1. ScHf4Se8 (R-3m): r2SCAN (remark: metallic, and in good metals electrons carry most of the heat) Pugh's ratio B/G 1.46, speed of sound (longitudinal) 3.88 km/s, shear-wave speed c_s 2.32 km/s, average speed of sound 2.57 km/s, Debye temp. 267 K, lower limit of lattice thermal conductivity 0.58 W/m·K
2. ScNi4Al (F-43m): r2SCAN number of electrons in occupied 3d states per Sc atom 2.0, E_F-referenced center of mass of the occupied Sc 3d partial DOS -2.64 eV, number of electrons in occupied 3d states per Ni atom 8.9, E_F-referenced center of mass of the occupied Ni 3d partial DOS -2.13 eV, number of electrons in occupied 3p states per Al atom 2.5, E_F-referenced center of mass of the occupied Al 3p partial DOS -3.87 eV
3. LaNi2GeP (P4/nmm): r2SCAN ε″ (interband, 3 eV) 11, ε″ (interband, 5 eV) 9.3
4. RhBe (Pm-3m): r2SCAN ⟨V_Bader⟩(Rh) 19.1 Å3, ⟨V_Bader⟩(Be) 2.0 Å3
5. Ag7Au3Sn (P3m1): r2SCAN reflectivity at 450 nm 60 %, reflectivity at 550 nm 78 %, reflectivity at 633 nm 81 %, reflectivity at 650 nm 82 %
6. Y2Ni3GaSn4 (P-4m2): r2SCAN number of electrons in occupied 4d states per Y atom 2.1, E_F-referenced center of mass of the occupied Y 4d partial DOS -2.48 eV, number of electrons in occupied 3d states per Ni atom 9.0, E_F-referenced center of mass of the occupied Ni 3d partial DOS -1.86 eV, number of electrons in occupied 4s states per Ga atom 1.0, E_F-referenced center of mass of the occupied Ga 4s partial DOS -7.56 eV
7. Mg6In5Ga (Cmmm): r2SCAN ρλ along the worst axis 9.71 ×10⁻¹⁶ Ω m²
8. AmGeO (R-3m): r2SCAN volume 18.8 Å³/atom
9. Mg5Au4Zn2 (C2/m): r2SCAN ε″ (interband, 3 eV) 9.2, ε″ (interband, 5 eV) 2.9
10. MnVTe3 (P2_1/m): r2SCAN+rVV10 Mn 3d partial density of states at the Fermi level per eV per Mn atom 0.21, V 3d partial density of states at the Fermi level per eV per V atom 0.54, Te 5s partial density of states at the Fermi level per eV per Te atom 0.013, Te 5p partial density of states at the Fermi level per eV per Te atom 0.32
11. YCuTe2 (P3m1): r2SCAN+rVV10 volume 27.7 Å³/atom
12. Mg5NiAu4 (P4/mmm): r2SCAN elastic tensor component C11 112 GPa, elastic tensor component C12 80.8 GPa, elastic tensor component C13 86.8 GPa, elastic tensor component C33 110 GPa, elastic tensor component C44 59.8 GPa, elastic tensor component C66 61.5 GPa
13. Hg2(H2S)(SH) (P1): r2SCAN+rVV10 ⟨V_Bader⟩(Hg) 30.2 Å3, ⟨V_Bader⟩(H) 6.7 Å3, ⟨V_Bader⟩(S) 28.8 Å3
14. MoFe3 (Fm-3m): r2SCAN unscreened free-electron (Drude) plasma energy 4.50 eV, lowest plasmon excitation energy 16.12 eV, solar absorptivity of the opaque material 39 %, VLT (10 nm film) 15 %, mean imaginary part of the interband dielectric function from 800 to 2500 nm 45
15. Ba2Rh2Zn3 (C2/m): r2SCAN plasma energy 3.26 eV, v_F,rms 4.25 ×10⁵ m/s, λ × ρ_0 21.1 ×10⁻¹⁶ Ω m², lowest plasma frequency ω_p 2.48 eV, ω_p,max 3.87 eV, figure of merit ρλ along the optimal transport axis 16.4 ×10⁻¹⁶ Ω m²
16. Rb4CeNp3S8 (R-3m): r2SCAN+rVV10 ΔE_f -1.98 eV atom⁻¹